Calculations on glassy Al$_{14.8}$Si$_{13.6}$Zr$_{6}$B$_{5.6}$O$_{40.2}$N$_{19.8}$ with r2SCAN with HSE06's shift (remark: a learned potential made the glass) yield a theoretical Tauc gap of 4.27 eV and a refractive index at 633 nm of 1.832.